Simulation summary

[r2SCAN meta-GGA] ordered Sr₀.₂Ca₀.₈Ag [P4/mmm]: C11 = 55.8 GPa, C12 = 29.3 GPa, C13 = 29.8 GPa, C33 = 56.3 GPa, C44 = 18.2 GPa, C66 = 16.5 GPa
[r2SCAN meta-GGA] Pd3 Zn2 [P4/mmm]: C11 = 237 GPa, C12 = 107 GPa, C13 = 150 GPa, C33 = 187 GPa, C44 = 88.9 GPa, C66 = 60.2 GPa
[r2SCAN meta-GGA] Cr1 Ge1 Ta1 [P6̄2m]: C11 = 248 GPa, C12 = 56.0 GPa, C13 = 139 GPa, C33 = 282 GPa, C44 = 118 GPa
[r2SCAN meta-GGA] Ag1 In1 Zr4 [Cmmm]: C11 = 108 GPa, C12 = 92.7 GPa, C13 = 73.6 GPa, C22 = 128 GPa, C23 = 93.0 GPa, C33 = 109 GPa
[r2SCAN meta-GGA] Mo2 Ta5 [C2/m]: C46 = 8.6 GPa
[r2SCAN meta-GGA] Ba2 In3 Sr2 [R3̄m]: C11 = 40.3 GPa, C12 = 14.8 GPa, C13 = 8.6 GPa, C33 = 36.2 GPa, C44 = 11.1 GPa, C14 = -0.7 GPa
[r2SCAN+rVV10] C₁₅H₉BF₂O₃ [P1̄]: C45 = 2.1 GPa, C46 = -4.1 GPa, C56 = -1.6 GPa
[r2SCAN meta-GGA] Fe3 N5 Sr3 [P1̄]: C24 = 0.4 GPa, C25 = 3.7 GPa, C26 = 19.0 GPa, C34 = 5.8 GPa, C35 = -24.2 GPa, C36 = -3.9 GPa
[r2SCAN+rVV10] Ba2PtP2 [C2/m]: C11 = 103 GPa, C12 = 35.3 GPa, C13 = 44.0 GPa, C22 = 122 GPa, C23 = 37.6 GPa, C33 = 97.5 GPa
[r2SCAN+U] Cr2 O8 Sr1 Y1 [F222]: C44 = 77.0 GPa, C55 = 38.4 GPa, C66 = 39.4 GPa
[r2SCAN meta-GGA] La2Mg3Co2Al [Cm]: C46 = 3.9 GPa
[r2SCAN meta-GGA] Hf1 Mg1 N4 Zr2 [P2/m]: C46 = 5.9 GPa